HSE06 run on baddeleyite (zirconia), Nb_Zr, charge -1, spin 1, about C1 symmetry, nucleus: O with 3 Zr at 2.13 to 2.24 Å and 1 Nb at 2.21 Å, 2.21 Å from the atom with the most spin finished: smallest-magnitude principal value of the ¹⁷O hyperfine tensor = 1.44 MHz, oxygen-17 hyperfine interaction tensor eigenvalue with the middle absolute value = -3.83 MHz, principal component of A(¹⁷O) with the largest absolute value = 4.34 MHz, core-polarization contribution to the ¹⁷O isotropic hyperfine coupling constant = 1.01 MHz